Simulation summary

Formula; Symmetry; Functional; Calculated band gap [eV]
HfBe2C2; P-3m1; DFT (r2SCAN); 0.00
InMgAgTe3; C2221; hybrid DFT (HSE06); 1.64